crystal	symmetry	case	theory	formation energy with respect to competing phases (LDA) [meV per atom]
CoLaSb₂	No. 129	compare: mixture	LDA against the same mixture relaxed again	11
Sc6GeS5	C2/m	compare: mixture	LDA against the same mixture relaxed again	9
orthorhombic AlLuO₃	-	compare: mixture	LDA against the same mixture relaxed again	-21
Ba₃Ge₅	No. 63	compare: mixture	LDA against the same mixture relaxed again	-28
ZnSc₂N	No. 63	compare: mixture	LDA against the same mixture relaxed again	14
NbHf₄N₅	No. 87	compare: mixture	LDA against the same mixture relaxed again	26
Li3Ni4Ge2	P-3m1	compare: mixture	LDA against the same mixture relaxed again	11
A15 GaNb₃	-	compare: mixture	LDA against the same mixture relaxed again	49